compound & case & method & remark & quadrupole coupling C_Q of ⁷¹Ga [MHz] \\
\hline
InGaZnO4 in the amorphous state & Ga atom (bonded to 4 O; 3.02 Å from the defect) at interstitial H (charge +1; as a hydroxyl; nearest metals Ga at 2.4 Å, Ga at 2.5 Å, Zn at 2.7 Å, Ga at 3.0 Å and Ga at 3.1 Å) & LAK on r²SCAN geometries & such values missed their lab check; a learned potential made the glass & 9.7 \\